Computed values

Formula & Symmetry & Theory & Reuss bulk modulus KR at 300 K (r2SCAN) [GPa] \\
\hline
ZrAl4C4 & P-3m1 & r2SCAN, Reuss's bound at 300 K & 178.4 \\